DFT results

## LaBiFe2O6 (space group R3), -1.5% biaxial strain in the (11-20) plane
PET-OMat-S+D3(BJ) (machine-learned potential) results
energy relative to the unstrained cell: 4.069 meV/atom
mean in-plane stress, positive in tension: -3.596 GPa

## MoRu3 (space group Imm2), -0.75% uniaxial strain along [001]
PET-OMat-S (machine-learned potential) results
energy relative to the unstrained cell: 0.773 meV/atom
uniaxial stress, positive in tension: -2.375 GPa

## hafnium orthosilicate (space group P-6m2), (10-10) biaxial strain, ε = -1%
SevenNet-0 (machine-learned potential) results
energy relative to the unstrained cell: 1.621 meV/atom
mean in-plane stress, positive in tension: -1.100 GPa

## In3AlN4 (space group Pc), -1% biaxial strain in the (001) plane
DFT-r2SCAN results
energy relative to the unstrained cell: 2.615 meV/atom
mean in-plane stress, positive in tension: -2.792 GPa

## intermetallic Ta$_{2}$NbAl$_{9}$ (space group Fmmm), +1.6% [001] uniaxial strain, lateral dimensions fixed
PET-OMat-S (machine-learned potential) results
energy relative to the unstrained cell: 3.328 meV/atom
uniaxial stress, positive in tension: 4.140 GPa

## Cd2HgS2Se (space group P3m1), +1.6% biaxial strain in the (0001) plane
PET-OMAD-S (machine-learned potential) results
energy relative to the unstrained cell: 3.620 meV/atom
mean in-plane stress, positive in tension: 1.414 GPa

## hcp copper, (11-20) biaxial strain, ε = +2.4%
DFT-PBEsol results
remark: doubtful
energy relative to the unstrained cell: 10.01 meV/atom

## In$_{3}$Ga$_{2}$AlAs$_{6}$ (indium gallium aluminum arsenide) (space group P-4m2), +3.6% [100] uniaxial strain, lateral dimensions fixed
PET-OMAD-S+D3(BJ) (machine-learned potential) results
energy relative to the unstrained cell: 10.48 meV/atom
uniaxial stress, positive in tension: 3.649 GPa

## ordered Sn$_{0.125}$Si$_{0.375}$Ge$_{0.5}$ (space group Amm2), (010) biaxial strain, ε = -3%
PET-OMAD-S (machine-learned potential) results
energy relative to the unstrained cell: 16.59 meV/atom
mean in-plane stress, positive in tension: -3.894 GPa

## intermetallic CoNi$_{2}$Cu$_{2}$ (space group R3m), +1.5% biaxial strain in (0001), no Poisson relaxation
EAM (force field) results
energy relative to the unstrained cell: 5.268 meV/atom
mean in-plane stress, positive in tension: 4.770 GPa

## InGa$_{4}$AlSb$_{6}$ (indium gallium aluminum antimonide) (space group Cm), (001) biaxial strain, ε = -1.5%
DFT-PBE results
energy relative to the unstrained cell: 3.783 meV/atom
mean in-plane stress, positive in tension: -1.281 GPa

## cubic aluminum antimonide, (001) biaxial strain, ε = -2.4%
DFT-r2SCAN results
energy relative to the unstrained cell: 9.842 meV/atom
mean in-plane stress, positive in tension: -2.289 GPa

## YSc6InN8 (space group C2/m), +0.8% uniaxial strain along [001]
SevenNet-0 (machine-learned potential) results
energy relative to the unstrained cell: 0.525 meV/atom
uniaxial stress, positive in tension: 1.720 GPa

## Ba$_{2}$ZrTiO$_{6}$ (barium zirconium titanium oxide) (space group Fm-3m), -0.5% [110] uniaxial strain
PET-OMAD-S (machine-learned potential) results
energy relative to the unstrained cell: 0.252 meV/atom
uniaxial stress, positive in tension: -1.214 GPa

## intermetallic HoCoCd$_{2}$Ga$_{3}$ (space group P-4m2), (001) biaxial strain, ε = -3%
MACE-MPA-0 (machine-learned potential) results
energy relative to the unstrained cell: 14.44 meV/atom
mean in-plane stress, positive in tension: -4.161 GPa

## YSc2In2N5 (space group Immm), -1% biaxial strain in the (100) plane
DFT-PBEsol results
energy relative to the unstrained cell: 3.322 meV/atom
mean in-plane stress, positive in tension: -4.131 GPa

## titanium orthosilicate (space group P2), (010) biaxial strain, ε = +1%
MACE-MPA-0 (machine-learned potential) results
energy relative to the unstrained cell: 0.652 meV/atom
mean in-plane stress, positive in tension: 0.655 GPa

## ordered Al$_{1.5}$Ga$_{0.5}$O$_{3}$ (space group R-3), (0001) biaxial strain, ε = -1%
PET-MAD-S 1.6 (machine-learned potential) results
energy relative to the unstrained cell: 3.052 meV/atom
mean in-plane stress, positive in tension: -5.649 GPa

## SnGeSi$_{6}$O$_{16}$ (space group C2), (010) biaxial strain, ε = -2%
rigid-ion Morse (force field) results
energy relative to the unstrained cell: 1.193 meV/atom
mean in-plane stress, positive in tension: -0.680 GPa

## Zn$_{4}$SnSiO$_{8}$ (space group I-4), -1.5% biaxial strain in (110), no Poisson relaxation
PET-OMat-S (machine-learned potential) results
energy relative to the unstrained cell: 4.722 meV/atom
mean in-plane stress, positive in tension: -3.936 GPa

## MgZn$_{2}$O$_{3}$ (magnesium zinc oxide) (space group Cm), (001) biaxial strain, ε = -0.75%
PET-OMAD-S (machine-learned potential) results
energy relative to the unstrained cell: 0.689 meV/atom
mean in-plane stress, positive in tension: -1.257 GPa

## 2H-gallium(III) arsenide, -2.4% [1-100] uniaxial strain
DFT-PBEsol results
energy relative to the unstrained cell: 4.705 meV/atom
uniaxial stress, positive in tension: -2.689 GPa

## fluorite-type CoSi2 (space group Fm-3m), -3% uniaxial strain along [111]
GFN1-xTB (tight binding) results
energy relative to the unstrained cell: 6.321 meV/atom
uniaxial stress, positive in tension: -5.177 GPa

## ordered Hf$_{0.6}$Zr$_{0.4}$C (space group R-3m), +5.4% shear, axes [0001] and [1-100]
PET-OMat-S (machine-learned potential) results
energy relative to the unstrained cell: 20.75 meV/atom
shear stress: 9.859 GPa

## LaYPt4Ga4 (space group P4mm), +1% biaxial strain in the (001) plane
DFT-r2SCAN results
energy relative to the unstrained cell: 0.667 meV/atom
mean in-plane stress, positive in tension: 0.615 GPa

## lithium iron(III) pyrophosphate (space group P2$_{1}$), (001) biaxial strain, ε = -1.5%
CHGNet 0.3.0 (machine-learned potential) results
energy relative to the unstrained cell: 1.411 meV/atom
mean in-plane stress, positive in tension: -1.243 GPa

## rutile titania, (100) biaxial strain, ε = +0.75%
PET-OMat-S (machine-learned potential) results
energy relative to the unstrained cell: 1.223 meV/atom
mean in-plane stress, positive in tension: 2.406 GPa

## YSc$_{2}$InN$_{4}$ (yttrium scandium indium nitride) (space group Pmm2), +2% biaxial strain in (001), no Poisson relaxation
PET-OMAD-S (machine-learned potential) results
energy relative to the unstrained cell: 12.88 meV/atom
mean in-plane stress, positive in tension: 8.014 GPa

## intermetallic CoFePt$_{2}$Ni$_{4}$ (space group Pmmm), (001) biaxial strain, ε = -0.8%
MACE-MPA-0 (machine-learned potential) results
energy relative to the unstrained cell: 1.441 meV/atom
mean in-plane stress, positive in tension: -2.366 GPa

## ordered Ge$_{0.2}$Si$_{0.8}$ (space group R3m), +1% [0001] uniaxial strain
DFT-PBE results
energy relative to the unstrained cell: 1.064 meV/atom
uniaxial stress, positive in tension: 1.661 GPa

## intermetallic AuAg$_{2}$Sn$_{3}$ (space group Fmm2), -2% [100] uniaxial strain
PET-OMAD-S (machine-learned potential) results
energy relative to the unstrained cell: 1.395 meV/atom
uniaxial stress, positive in tension: -1.054 GPa

## SnGeSi$_{2}$O$_{8}$ (space group Imm2), +2.4% biaxial strain in (100), no Poisson relaxation
SevenNet-l3i5 (machine-learned potential) results
energy relative to the unstrained cell: 19.92 meV/atom
mean in-plane stress, positive in tension: 13.17 GPa